Simulation summary

Cu3SbTe4 in Pmn2_1, (1 1 0)-oriented surface, 11.1 Å thin film
functional: DFT (PBEsol)
work function: 4.98 eV

wolframite-type ScTaO4 in P2/c, (110) surface, 11.0 Å film
functional: TASK
electron affinity: 2.18 eV